First-principles data

Task: estimate the B2GP-PLYP-D3(BJ)//ωB97X-D3(BJ) result for the electron-attachment-induced fragmentation of vapor-phase ZnHCl into ZnCl⁻ and neutral H (remark: not checked against measurements).
Answer: Eth (thermochemical, 0 K) 1.18 eV